Calculated properties

formula  theory  volume [Å³/atom]
zinc-blende beryllium sulphide  DFT-PBEsol  14.2